DFT results

gas-phase reaction Ru(chd)(CO)2 + Si(OH)(OSiH3)3 → RuH(OSi(OSiH3)3)(chd)(CO)2, second reactant: a molecular model of a lone silanol; surface modeled: silica; chd: 1,3-cyclohexadiene by ωB97M-V//ωB97X-D3(BJ) -> Eckart κ(T) for the highest transition state at T = 100 °C 2.7, Eckart κ(T) for the highest transition state at T = 200 °C 1.8, Eckart κ(T) for the highest transition state at T = 300 °C 1.5, Eckart κ(T) for the highest transition state at T = 400 °C 1.3
the gas-phase ligand exchange MoF6 + SiH2Cl2 → MoClF5 + SiH2ClF by ωB97M-V//ωB97X-D3(BJ) -> Eckart κ(T) for the highest transition state at T = 100 °C 1, Eckart κ(T) for the highest transition state at T = 200 °C 1, Eckart κ(T) for the highest transition state at T = 300 °C 1, Eckart κ(T) for the highest transition state at T = 400 °C 1
the gas-phase protolysis TaF5 + (CH3)2NNH2 → Ta(CH3N(CH3)NH)F4 + HF by ωB97M-V//ωB97X-D3(BJ) -> Eckart κ(T) for the highest transition state at T = 100 °C 1, Eckart κ(T) for the highest transition state at T = 200 °C 1, Eckart κ(T) for the highest transition state at T = 300 °C 1, Eckart κ(T) for the highest transition state at T = 400 °C 1
gas-phase reaction H2O + cyclo[CH2SiH2CH2SiH2] → CH3SiH2CH2SiH2OH, second reactant: a molecular model of a carbosilane ring of two Si; surface modeled: a low-k organosilicate by ωB97M-V//ωB97X-D3(BJ) -> Eckart κ(T) for the highest transition state at T = 100 °C 1.4, Eckart κ(T) for the highest transition state at T = 200 °C 1.3, Eckart κ(T) for the highest transition state at T = 300 °C 1.2, Eckart κ(T) for the highest transition state at T = 400 °C 1.1
the gas-phase reaction Ru(chd)(CO)2 + Si(OH)(NH2)3 → RuH(OSi(NH2)3)(chd)(CO)2, second reactant: a molecular model of a silanol on nitride; surface modeled: silicon nitride; chd: 1,3-cyclohexadiene by ωB97M-V//ωB97X-D3(BJ) -> Eckart κ(T) for the highest transition state at T = 100 °C 2.5, Eckart κ(T) for the highest transition state at T = 200 °C 1.7, Eckart κ(T) for the highest transition state at T = 300 °C 1.4, Eckart κ(T) for the highest transition state at T = 400 °C 1.3
gas-phase reaction CH3C(O)OH + Si(OCH3)(OSiH3)3 → CH3OH + Si(OSiH3)3(OC(O)(CH3)), second reactant: a molecular model of a methoxy group; surface modeled: silica by ωB97M-V//ωB97X-D3(BJ) -> Eckart κ(T) for the highest transition state at T = 100 °C 1, Eckart κ(T) for the highest transition state at T = 200 °C 1, Eckart κ(T) for the highest transition state at T = 300 °C 1, Eckart κ(T) for the highest transition state at T = 400 °C 1
oxidative addition Ir(acac)(cod)(g) + Si$_2$H$_6$(g) → Ir(SiH$_3$)$_2$(acac)(cod)(g), acac: acetylacetonate, cod: 1,5-cyclooctadiene by ωB97M-V//ωB97X-D3(BJ) -> Eckart κ(T) for the highest transition state at T = 100 °C 1, Eckart κ(T) for the highest transition state at T = 200 °C 1, Eckart κ(T) for the highest transition state at T = 300 °C 1, Eckart κ(T) for the highest transition state at T = 400 °C 1
protonolysis channel of the gas-phase MoF$_6$ + CH$_3$CH(CH$_3$)OH reaction leading to Mo(CH$_3$CH(CH$_3$)O)F$_5$ + HF by ωB97M-V//ωB97X-D3(BJ) -> Eckart κ(T) for the highest transition state at T = 100 °C 1.1, Eckart κ(T) for the highest transition state at T = 200 °C 1.1, Eckart κ(T) for the highest transition state at T = 300 °C 1.1, Eckart κ(T) for the highest transition state at T = 400 °C 1
homogeneous gas-phase protolytic reaction between SiH$_3$N(CH$_3$)$_2$ and HI producing SiH$_2$IN(CH$_3$)$_2$ and H$_2$ by ωB97M-V//ωB97X-D3(BJ) -> Eckart κ(T) for the highest transition state at T = 100 °C 1.2, Eckart κ(T) for the highest transition state at T = 200 °C 1.1, Eckart κ(T) for the highest transition state at T = 300 °C 1.1, Eckart κ(T) for the highest transition state at T = 400 °C 1.1
gas-phase reaction CH3CH2SH + cyclo[OSiH2OSiH2OSiH2OSiH2] → CH3CH2SSiH2OSiH2OSiH2OSiH2OH, second reactant: a molecular model of a siloxane ring of four Si; surface modeled: silica by ωB97M-V//ωB97X-D3(BJ) -> Eckart κ(T) for the highest transition state at T = 100 °C 1.2, Eckart κ(T) for the highest transition state at T = 200 °C 1.1, Eckart κ(T) for the highest transition state at T = 300 °C 1.1, Eckart κ(T) for the highest transition state at T = 400 °C 1.1
the gas-phase silylation Rh(CH2CHCHCH2)Cp + SiH4 → Rh(CH2CHCHCH2)(SiH3) + CpH by ωB97M-V//ωB97X-D3(BJ) -> Eckart κ(T) for the highest transition state at T = 100 °C 1, Eckart κ(T) for the highest transition state at T = 200 °C 1, Eckart κ(T) for the highest transition state at T = 300 °C 1, Eckart κ(T) for the highest transition state at T = 400 °C 1
gas-phase reaction WCl5 + cyclo[NHSiH2NHSiH2] → W(NHSiH2NHSiH2Cl)Cl4, second reactant: a molecular model of a silazane ring of two Si; surface modeled: silicon nitride by ωB97M-V//ωB97X-D3(BJ) -> Eckart κ(T) for the highest transition state at T = 100 °C 1, Eckart κ(T) for the highest transition state at T = 200 °C 1, Eckart κ(T) for the highest transition state at T = 300 °C 1, Eckart κ(T) for the highest transition state at T = 400 °C 1
gas-phase protolysis NiCp2 + CH3OH → Ni(CH3O)Cp + CpH by ωB97M-V//ωB97X-D3(BJ) -> Eckart κ(T) for the highest transition state at T = 100 °C 1, Eckart κ(T) for the highest transition state at T = 200 °C 1, Eckart κ(T) for the highest transition state at T = 300 °C 1, Eckart κ(T) for the highest transition state at T = 400 °C 1
gas-phase silylation Ir(C2H4)2Cp + SiH4 → Ir(C2H4)2(SiH3) + CpH by ωB97M-V//ωB97X-D3(BJ) -> Eckart κ(T) for the highest transition state at T = 100 °C 1, Eckart κ(T) for the highest transition state at T = 200 °C 1, Eckart κ(T) for the highest transition state at T = 300 °C 1, Eckart κ(T) for the highest transition state at T = 400 °C 1
the gas-phase abstraction Al(CH3)2Cl + OH → Al(CH2)(CH3)Cl + H2O by ωB97M-V//ωB97X-D3(BJ) -> Eckart κ(T) for the highest transition state at T = 100 °C 1, Eckart κ(T) for the highest transition state at T = 200 °C 1, Eckart κ(T) for the highest transition state at T = 300 °C 1, Eckart κ(T) for the highest transition state at T = 400 °C 1
gas-phase reaction between RhCl3 and SiH3 yielding RhCl2 and SiH3Cl by abstraction by ωB97M-V//ωB97X-D3(BJ) -> Eckart tunneling factor at the highest transition state (100 °C, doublet path) 1, Eckart tunneling factor at the highest transition state (200 °C, doublet path) 1, Eckart tunneling factor at the highest transition state (300 °C, doublet path) 1, Eckart tunneling factor at the highest transition state (400 °C, doublet path) 1
Ru(CO)$_3$ + NH$_3$ → RuH(NH$_2$)(CO)$_3$ (gas phase, oxidative addition) by ωB97M-V//ωB97X-D3(BJ) -> Eckart κ(T) for the highest transition state at T = 100 °C 1, Eckart κ(T) for the highest transition state at T = 200 °C 1, Eckart κ(T) for the highest transition state at T = 300 °C 1, Eckart κ(T) for the highest transition state at T = 400 °C 1
gas-phase ligand exchange MoCp(CO)2(NO) + AlH3 → MoH(CO)2(NO) + AlH2Cp by ωB97M-V//ωB97X-D3(BJ) -> Eckart κ(T) for the highest transition state at T = 100 °C 1, Eckart κ(T) for the highest transition state at T = 200 °C 1, Eckart κ(T) for the highest transition state at T = 300 °C 1, Eckart κ(T) for the highest transition state at T = 400 °C 1
addition reaction WOF$_4$ + H$_2$ → WH(OH)F$_4$ in the gas phase by ωB97M-V//ωB97X-D3(BJ) -> Eckart κ(T) for the highest transition state at T = 100 °C 8.1, Eckart κ(T) for the highest transition state at T = 200 °C 3.1, Eckart κ(T) for the highest transition state at T = 300 °C 2.1, Eckart κ(T) for the highest transition state at T = 400 °C 1.7
the gas-phase reaction CH3CH2SH + cyclo[OSiH2OSiH2OSiH2] → CH3CH2SSiH2OSiH2OSiH2OH, second reactant: a molecular model of a siloxane ring of three Si; surface modeled: silica by ωB97M-V//ωB97X-D3(BJ) -> Eckart κ(T) for the highest transition state at T = 100 °C 1.1, Eckart κ(T) for the highest transition state at T = 200 °C 1.1, Eckart κ(T) for the highest transition state at T = 300 °C 1, Eckart κ(T) for the highest transition state at T = 400 °C 1
homogeneous gas-phase protolytic reaction between WCl$_6$ and HI producing WCl$_5$I and HCl by ωB97M-V//ωB97X-D3(BJ) -> Eckart κ(T) for the highest transition state at T = 100 °C 1.4, Eckart κ(T) for the highest transition state at T = 200 °C 1.2, Eckart κ(T) for the highest transition state at T = 300 °C 1.2, Eckart κ(T) for the highest transition state at T = 400 °C 1.1
homogeneous gas-phase protolytic reaction between MoF$_5$ and HI producing MoF$_4$I and HF by ωB97M-V//ωB97X-D3(BJ) -> Eckart κ(T) for the highest transition state at T = 100 °C 1.6, Eckart κ(T) for the highest transition state at T = 200 °C 1.3, Eckart κ(T) for the highest transition state at T = 300 °C 1.2, Eckart κ(T) for the highest transition state at T = 400 °C 1.2
gas-phase abstraction Ti(N(CH3)2)4 + H → Ti(CH3NCH2)(N(CH3)2)3 + H2 by ωB97M-V//ωB97X-D3(BJ) -> Eckart κ(T) for the highest transition state at T = 100 °C 2, Eckart κ(T) for the highest transition state at T = 200 °C 1.5, Eckart κ(T) for the highest transition state at T = 300 °C 1.3, Eckart κ(T) for the highest transition state at T = 400 °C 1.2
gas-phase ligand-exchange reaction GeCl$_4$ + Al(C$_2$H$_5$)$_3$ → GeCl$_3$CH$_2$CH$_3$ + Al(C$_2$H$_5$)$_2$Cl by ωB97M-V//ωB97X-D3(BJ) -> Eckart κ(T) for the highest transition state at T = 100 °C 1, Eckart κ(T) for the highest transition state at T = 200 °C 1, Eckart κ(T) for the highest transition state at T = 300 °C 1, Eckart κ(T) for the highest transition state at T = 400 °C 1
gas-phase ligand-exchange reaction SiCl$_4$ + AlI$_3$ → SiCl$_3$I + AlClI$_2$ by ωB97M-V//ωB97X-D3(BJ) -> Eckart κ(T) for the highest transition state at T = 100 °C 1, Eckart κ(T) for the highest transition state at T = 200 °C 1, Eckart κ(T) for the highest transition state at T = 300 °C 1, Eckart κ(T) for the highest transition state at T = 400 °C 1
the gas-phase oxidative addition Ni(PF3)3 + HI → NiHI(PF3)3 by ωB97M-V//ωB97X-D3(BJ) -> Eckart κ(T) for the highest transition state at T = 100 °C 1, Eckart κ(T) for the highest transition state at T = 200 °C 1, Eckart κ(T) for the highest transition state at T = 300 °C 1, Eckart κ(T) for the highest transition state at T = 400 °C 1
gas-phase protolysis Ni(CH2CHCH2)Cp + CH3OH → Ni(CH3O)Cp + CH3CHCH2 by ωB97M-V//ωB97X-D3(BJ) -> κ(Eckart, 100 °C) at the highest triplet-path TS 3.9, κ(Eckart, 200 °C) at the highest triplet-path TS 2.3, κ(Eckart, 300 °C) at the highest triplet-path TS 1.7, κ(Eckart, 400 °C) at the highest triplet-path TS 1.5
gas-phase abstraction Co(tmeda)Cl2 + H → Co(tmeda)Cl + HCl, tmeda: tetramethylethylenediamine by ωB97M-V//ωB97X-D3(BJ) -> Eckart κ(T) for the highest transition state at T = 100 °C 1, Eckart κ(T) for the highest transition state at T = 200 °C 1, Eckart κ(T) for the highest transition state at T = 300 °C 1, Eckart κ(T) for the highest transition state at T = 400 °C 1
gas-phase protolysis Cu(acac)2 + HCOOH → Cu(HCOO)(acac) + Hacac, Hacac: acetylacetone (enol), acac: acetylacetonate by ωB97M-V//ωB97X-D3(BJ) -> Eckart κ(T) for the highest transition state at T = 100 °C 1, Eckart κ(T) for the highest transition state at T = 200 °C 1, Eckart κ(T) for the highest transition state at T = 300 °C 1, Eckart κ(T) for the highest transition state at T = 400 °C 1
gas-phase reaction Hf(CH3O)(MeCp)2(CH3) + cyclo[NHSiH2NHSiH2] → Hf(NHSiH2NHSiH2OCH3)(MeCp)2(CH3), second reactant: a molecular model of a silazane ring of two Si; surface modeled: silicon nitride by ωB97M-V//ωB97X-D3(BJ) -> Eckart κ(T) for the highest transition state at T = 100 °C 1, Eckart κ(T) for the highest transition state at T = 200 °C 1, Eckart κ(T) for the highest transition state at T = 300 °C 1, Eckart κ(T) for the highest transition state at T = 400 °C 1
gas-phase oxidative addition Pt(CH3)2(cod) + H2O → PtH(CH3)2(cod)(OH), cod: 1,5-cyclooctadiene by ωB97M-V//ωB97X-D3(BJ) -> Eckart κ(T) for the highest transition state at T = 100 °C 2.5, Eckart κ(T) for the highest transition state at T = 200 °C 1.7, Eckart κ(T) for the highest transition state at T = 300 °C 1.4, Eckart κ(T) for the highest transition state at T = 400 °C 1.3
gas-phase ligand exchange Pt(MeCp)(CH3)3 + Al(CH3)2Cl → Pt(MeCp)(CH3)2Cl + Al(CH3)3 by ωB97M-V//ωB97X-D3(BJ) -> Eckart κ(T) for the highest transition state at T = 100 °C 1, Eckart κ(T) for the highest transition state at T = 200 °C 1, Eckart κ(T) for the highest transition state at T = 300 °C 1, Eckart κ(T) for the highest transition state at T = 400 °C 1